DFT results

Q: What does transition-state theory on HSE06-D3(BJ)//r²SCAN+rVV10 give for the reaction RuCp2 → C10H9Ru* + H* (by C-H scission, and then H2O leaves to the gas, taking the surface's OH with it; RuCp2 = bis(cyclopentadienyl)ruthenium) on a-MoO$_3$ surface (4.1 OH nm⁻²) representing the native oxide of molybdenum (surface cell area 1.46 nm², p = 10 Pa) (remark: not checked against measurements; a structure isn't fully relaxed; its electronic state is in doubt; one patch of a glass that a learned potential made; the path was followed in a higher electronic state; with estimated vibrations)?
A: The Arrhenius activation energy of desorption of the gaseous product (250 °C) is 1.70 eV and the log10 of the rate constant of desorption of the gaseous product in s⁻¹ (250 °C) is 0.8.

Task: estimate the transition-state theory on rev-vdW-DF2//r²SCAN+rVV10 result for HfI4 adsorbed on a full inhibitor layer of butanethiol (bound by BuSH → C4H9S* + ½ H2; 6.1 per nm²) on bare W(110) surface (surface cell area 1.48 nm², p = 10 Pa) (remark: not checked against measurements; with estimated vibrations).
Answer: log10 of the equilibrium fractional coverage by the intact molecule, ignoring reactions (250 °C) -11.0

Task: estimate the transition-state theory on optB88-vdW//r²SCAN+rVV10 result for RuO4 adsorbed on a full inhibitor layer of (dimethylamino)dimethyl(octyl)silane (bound by SiMe2(nOct)(NMe2) → SiC12H28N* + ½ H2; 1.9 per nm²) on bare Ru(0001) (1.57 nm² cell, gas at 10 Pa) (remark: not checked against measurements; the adsorbed precursor is ionized, so this holds only at about one per cell; the inhibitors move aside, over an unknown barrier; with estimated vibrations).
Answer: log10 of the equilibrium fractional coverage by the intact molecule, ignoring reactions (250 °C) -0.1

Task: estimate the transition-state theory on rev-vdW-DF2//r²SCAN+rVV10 result for the reaction TiBr4 → TiBr3* + Br* at a full inhibitor layer of butanethiol (bound by BuSH → C4H9S* + ½ H2; 6.1 per nm²) on bare Cu(111) (1.48 nm² cell, gas at 10 Pa) (remark: not checked against measurements; a product has no bond to the surface, and might desorb; an inhibitor lifts off the surface, over an unknown barrier; from a constrained structure, not a true saddle; includes a rearrangement of the surface; the inhibitors move aside, over an unknown barrier; the top may be a constrained point on the way into the layer; with estimated vibrations).
Answer: log10 of the net rate per site in s⁻¹, ignoring competing reactions (250 °C) -20.7, log10 of the net rate per site in s⁻¹, ignoring competing reactions (400 °C) -16.3 and log10 of the net rate per site in s⁻¹, ignoring competing reactions (550 °C) -13.4

Task: estimate the transition-state theory on rev-vdW-DF2//r²SCAN+rVV10 result for the reaction Ru(EtCp)(NC4H4) → C11H12NRu* + H* (by C-H scission, on the surface's metal atoms; Ru(EtCp)(NC4H4) = (ethylcyclopentadienyl)(pyrrolyl)ruthenium) at a full inhibitor layer of bis(dimethylamino)dimethylsilane (bound by SiMe2(NMe2)2 → SiC4H12N* + C2H6N*; 1.1 per nm²), less one molecule per cell, on clean TiN(100) (surface cell area 1.78 nm², p = 10 Pa) (remark: not checked against measurements; its electronic state is in doubt; with estimated vibrations).
Answer: log10 of the reverse rate constant in s⁻¹ (250 °C) -2.2

Q: What does transition-state theory on ωB97M-V//r²SCAN+rVV10 give for tricarbonyl(trimethylenemethane)ruthenium adsorbed on a full inhibitor layer of ethanol (bound by EtOH + OH* → C2H5O* + H2O; 4.5 per nm²), less one molecule per cell, on hydroxylated m-ZrO$_2$($\bar{1}$11) with 4.5 bridging OH/nm² (surface cell area 1.33 nm², p = 10 Pa) (remark: not checked against measurements; with estimated vibrations)?
A: The log10 of the equilibrium fractional coverage by the intact molecule, ignoring reactions (250 °C) is -4.7.

Q: What does transition-state theory on ωB97M-V//r²SCAN+rVV10 give for the reaction O-[C8H11O2Si]* + HfCp(NMe2)3 → O-Hf(C5H5)(NMe2)2* + [C8H11O2Si]NMe2* (HfCp(NMe2)3 = (cyclopentadienyl)tris(dimethylamido)hafnium) at a full inhibitor layer of trimethoxy(phenyl)silane (bound by SiPh(OMe)3 + H* → SiC8H11O2* + CH4O; 2.5 per nm²), less one molecule per cell, on amorphous HfO2 with 6.7 OH per nm² (1.19 nm² cell, gas at 10 Pa) (remark: not checked against measurements; an unconfirmed saddle; one patch of a glass that a learned potential made; other bonds change too; the reference layer relaxed to a lower form; with estimated vibrations)?
A: The log10 of the rate constant of the reaction from the adsorbed state in s⁻¹ (250 °C) is -7.0.

Q: What does transition-state theory on HSE06-D3(BJ)//r²SCAN+rVV10 give for the reaction Ru(cymene)(chd·H)* + H2 → Ru(chd·H)(H2)* + cymene on β-Si3N4(0001) with 6.0 OH and 6.0 NH per nm², carrying the product of O-H* + Ru(cymene)(chd) → O-Ru(cymene)(chd·H)* (surface cell area 1.50 nm², p = 10 Pa) (remark: not checked against measurements; a lower path may exist; from a constrained structure, not a true saddle; the slab has a lower form; with estimated vibrations)?
A: The log10 of the rate constant of the reaction from the adsorbed state in s⁻¹ (250 °C) is 0.0.

Q: What does transition-state theory on optB88-vdW//r²SCAN+rVV10 give for the reaction O-H* + HfCl4 → O-HfCl3* + HCl at a full inhibitor layer of butylphosphonic acid (bound by BuPO3H2 → PC4H10O3* + H*; 2.8 per nm²), less one molecule per cell, on wurtzite CoO(0001) with 5.7 bridging OH per nm² (a model of cobalt's native oxide) (1.40 nm² cell, gas at 10 Pa) (remark: not checked against measurements; from a constrained structure, not a true saddle; this method nearly closes the oxide's gap; with estimated vibrations)?
A: The Arrhenius activation energy of the reaction from the adsorbed state (250 °C) is 1.44 eV, the log10 of the rate constant of the reaction from the adsorbed state in s⁻¹ (250 °C) is -0.8 and the log10 of the reaction probability per collision (250 °C) is 0.0.

Task: estimate the transition-state theory on r²SCAN+rVV10 result for tetrakis(dimethylamido)hafnium adsorbed on a full inhibitor layer of (dimethylamino)dimethyl(octyl)silane (bound by SiMe2(nOct)(NMe2) + H* → SiC10H23* + C2H7N; 2.8 per nm²) on a-SiO$_2$ with an OH site density of 4.1 sites/nm² (slab cell with a surface area of 1.45 nm²) (remark: not checked against measurements; one patch of a glass that a learned potential made; the slab has a lower form; with estimated vibrations).
Answer: Arrhenius activation energy of molecular desorption (250 °C) 0.91 eV, log10 of the prefactor of molecular desorption in s⁻¹ (250 °C) 19.1, log10 of the rate constant of molecular desorption in s⁻¹ (150 °C) 8.2, log10 of the rate constant of molecular desorption in s⁻¹ (250 °C) 10.3 and log10 of the rate constant of molecular desorption in s⁻¹ (350 °C) 11.7

Task: estimate the transition-state theory on r²SCAN+rVV10 result for the reaction AlCl3 → AlCl2* + Cl* at a full inhibitor layer of butanethiol (bound by BuSH → C4H9S* + ½ H2; 5.9 per nm²), less one molecule per cell, on bare Mo(110) (1.54 nm² cell, gas at 10 Pa) (remark: not checked against measurements; from a constrained structure, not a true saddle; the top may be a constrained point on the way into the layer; with estimated vibrations).
Answer: log10 of the net rate per site in s⁻¹, ignoring competing reactions (150 °C) -3.4, log10 of the net rate per site in s⁻¹, ignoring competing reactions (250 °C) -2.7 and log10 of the net rate per site in s⁻¹, ignoring competing reactions (350 °C) -2.3

Task: estimate the transition-state theory on r²SCAN+rVV10 result for HfCl4 adsorbed on a full inhibitor layer of (dimethylamino)trimethylsilane (bound by SiMe3(NMe2) → SiMe3(NMe2)*; 0.9 per nm²) on amorphous Al$_2$O$_3$ with a surface F density of 7.2 nm⁻² (slab cell with a surface area of 1.11 nm²) (remark: not checked against measurements; one patch of a glass that a learned potential made; the slab has a lower form; with estimated vibrations).
Answer: Arrhenius activation energy of molecular desorption (250 °C) 1.36 eV, log10 of the prefactor of molecular desorption in s⁻¹ (250 °C) 17.6, log10 of the rate constant of molecular desorption in s⁻¹ (150 °C) 1.3, log10 of the rate constant of molecular desorption in s⁻¹ (250 °C) 4.5 and log10 of the rate constant of molecular desorption in s⁻¹ (350 °C) 6.6

Task: estimate the optB88-vdW//r²SCAN+rVV10 result for the reaction Ru(EtCp)2 → C14H17Ru* + H* (by C-H scission, with the H going to the surface's N; Ru(EtCp)2 = bis(ethylcyclopentadienyl)ruthenium) on bare cubic TaN(100), distorted (slab cell with a surface area of 1.54 nm²) (remark: r2SCAN+rVV10 missed its lab check on barriers; a structure isn't fully relaxed; its electronic state is in doubt; the ideal slab's distortion is peculiar to this cell).
Answer: activation barrier (from the adsorbed state) 1.39 eV and transition-state energy (relative to the separated reactants) 0.30 eV

Task: estimate the transition-state theory on r²SCAN+rVV10 result for the reaction [C6H6N]* + Ru(tmm)(CO)3 → [C6H6N]Ru(tmm)(CO)2* + CO (Ru(tmm)(CO)3 = tricarbonyl(trimethylenemethane)ruthenium) at a full inhibitor layer of aniline (bound by aniline → C6H6N* + ½ H2; 3.0 per nm²), less one molecule per cell, on bare Rh(111) surface (surface cell area 0.99 nm², p = 10 Pa) (remark: not checked against measurements; from a constrained structure, not a true saddle; r2SCAN+rVV10's magnetism here may be an artefact; the product can fall back, so it assumes a further step that takes 1 s; with estimated vibrations).
Answer: log10 of the net rate per site in s⁻¹, ignoring competing reactions (150 °C) 3.8, log10 of the net rate per site in s⁻¹, ignoring competing reactions (250 °C) 1.7 and log10 of the net rate per site in s⁻¹, ignoring competing reactions (350 °C) -0.8

Task: estimate the rev-vdW-DF2//r²SCAN+rVV10 result for the reaction Hf(NMe2)4 → HfC6H18N3* + C2H5N* + H* (in which further bonds part too; Hf(NMe2)4 = tetrakis(dimethylamido)hafnium) on bare Ta(110) surface (slab cell with a surface area of 1.23 nm²) (remark: r2SCAN+rVV10 missed its lab check on barriers).
Answer: activation barrier (from the adsorbed state) 0.52 eV and transition-state energy (relative to the separated reactants) -2.33 eV

Q: What does r²SCAN+rVV10 give for MoCl5 adsorbed on hydroxylated wurtzite ZnO(0001) (5.6 bridging OH/nm²) (slab cell with a surface area of 1.08 nm²) (remark: not checked against measurements; includes a rearrangement of the surface; the polar slab has an unscreened field)?
A: The molecular adsorption energy (negative if bound) is -4.81 eV.